r2SCAN and HSE06 gives O2RbYb (space group R-3m, rhombohedral) a static dielectric constant κ of 12.7.

r2SCAN+U and HSE06 gives F5FeK2 (space group Pnma, orthorhombic) a static dielectric constant κ of 7.7.

r2SCAN predicts that P4ON6 (space group Pnnm) has a static dielectric constant κ of 6.9.

r2SCAN gives F8Sc2Sr (space group C2/m, monoclinic) a static dielectric constant κ of 12.4.

r2SCAN and r2SCAN+rVV10 predicts that As2GeK2 (space group Ibam, orthorhombic) has a static dielectric constant κ of 10.4.

r2SCAN predicts that LiGa(SeO3)2 (space group I-42d) has a static dielectric constant κ of 7.2.

r2SCAN and r2SCAN+rVV10 predicts that β-CsBiS2 (space group P21/c) has a static dielectric constant κ of 15.8.

r2SCAN+U and HSE06 gives C6Ca3Fe2MgO18 (space group P-1, triclinic) a static dielectric constant κ of 7.9.